Crystal	Space group	Method	Result
Sr2Co2O5	Cm	r2SCAN+U	electron mass (along b) 9.4 m_e; electron mass (at 11° from a) 12 m_e; electron mass (at 11° from the normal to the ab plane) 19 m_e
Li3Tl3MnCl8	R-3m	r2SCAN+U+rVV10	electron mass (in the ab plane) 0.41 m_e; electron mass (along c) 0.51 m_e
SrY2PdO5	P4/mbm	r²SCAN	electron mass (in the ab plane) 5.3 m_e; electron mass (along c) 3.2 m_e
C6H6O3	P-1	r2SCAN+rVV10	electron mass (at 21° from the normal to the bc plane) 1.6 m_e; electron mass (at 17° from b) 5.6 m_e; electron mass (at 8° from the normal to the ab plane) 22 m_e